Simulation summary

Calculations on vacancy-assisted Os migration in trigonal W2C (P-31m, #162) (on W's site, paired with a vacancy of W) with DFT-r2SCAN yield a Bader charge of Os (in the lowest state) of -0.01 e, a magnetic moment of Os (in the lowest state) of 0 μB, a relaxation volume (in the lowest state) of -5.0 Å³ and a shortest Os-C distance (in the lowest state) of 2.05 Å.

With DFT-r2SCAN, we obtain for vacancy-assisted Os migration in cubic Rh (Fm-3m, #225) (on Rh's site, paired with a vacancy of Rh) a Bader charge of Os (at the transition state) of 0.27 e, a magnetic moment of Os (at the transition state) of 1.11 μB, a relaxation volume (at the transition state) of -1.2 Å³ and a shortest Os-Rh distance (at the transition state) of 2.44 Å.